Computed values

1. AgCu8Se6 (R-3): DFT (r2SCAN) Bader partial charge averaged over Ag sites 0.44 e, Bader partial charge averaged over Cu sites 0.36 e, Bader partial charge averaged over Se sites -0.55 e
2. In2WO4 (P-3m1): r2SCAN+U shifted to the HSE06 gap threshold energy for direct absorption of 1 per micrometer 3.24 eV, calculated optical absorption onset relative to E_g 0.50 eV, threshold energy for direct absorption of 10 per micrometer 3.26 eV, 589 nm absorption coefficient due to k-conserving transitions 0.00 per μm, theoretical maximum power conversion efficiency of a 0.5 μm thick solar cell from direct absorption 2.1 %
3. ordered Hf0.5Ti0.5Mo2 (F-43m): DFT (r2SCAN) (remark: metallic, and in good metals electrons carry most of the heat) B/G 2.95, longitudinal wave velocity 5.52 km s⁻¹, S-wave velocity V_S 2.67 km s⁻¹, average sound velocity 3.00 km s⁻¹, characteristic Debye temperature Θ 345 K, minimum lattice thermal conductivity 0.90 W/(m·K)
4. HgCd4S5 (R3m): r2SCAN+rVV10 n-type DOS effective mass 0.12 mₑ, electron effective density of states (Nc) at room temperature 1.1e+18 cm⁻³, energy separation between the two lowest conduction bands 1.10 eV, hole effective mass m_p* 1.1 mₑ, density of states effective mass of holes 2.0 mₑ, effective valence band density of states (300 K) 7.3e+19 cm⁻³